DFT results

## intermetallic PrPt2Zn4 (#136)
DFT (r2SCAN) results
compression modulus: 115 GPa

## lithium bismuth magnesium oxide LiBiMgO4 (#74)
DFT (r2SCAN) results
compression modulus: 105 GPa

## manganese chromium oxide Mn2Cr3O12 (#14)
r2SCAN+U results
compression modulus: 31 GPa

## ThTl3 (Pm-3m)
DFT (r2SCAN) results
compression modulus: 66 GPa

## cobalt rhodium gold arsenide Co23Rh24AuAs24 (#6)
DFT (r2SCAN) results
compression modulus: 197 GPa

## Ta4Nb5 (I4/mmm)
DFT (r2SCAN) results
compression modulus: 188 GPa

## rubidium dysprosium silver telluride RbDy2Ag3Te5 (#63)
DFT (r2SCAN) results
compression modulus: 35 GPa

## lithium scandium oxide Li3ScO3 (#162)
DFT (r2SCAN) results
compression modulus: 107 GPa